rev-vdW-DF2 run on Al(C₂H₅)₂Cl on Al/Ni-terminated NiAl(110) (remark: this method missed its lab check on binding energies) finished: adsorption free energy in the harmonic approximation at 200 °C and 10 Pa = -0.02 eV, adsorption free energy in the harmonic approximation at 300 °C and 10 Pa = 0.24 eV